DFT results

PBE0 gives Cd2HgTe3 (space group P3m1) a computed band gap of 1.4 eV.